First-principles data

Crystal; Symmetry; Case; Functional; Enthalpy relative to the Pm-3m structure [meV/atom]
BaTiO3; Amm2; at 4 GPa; PW91; -5.69